When the $\mathrm{O_{N}}$–$\mathrm{Si_{B}}$ center in hexagonal BN (at the measured lattice, charge +1, spin 1/2, about Cs symmetry, nucleus: B with 3 N at 1.42 to 1.47 Å, 2.65 Å from the atom with the most spin, mean of 2 alike) is calculated with r²SCAN on HSE06 geometries (remark: in a test radical the isotropic part was over 25% off the all-electron value), the isotropic hyperfine parameter a for ¹¹B is -1.15 MHz and the dipolar hyperfine coupling T of ¹¹B (A∥ = a$_{iso}$ + 2T) is 0.74 MHz.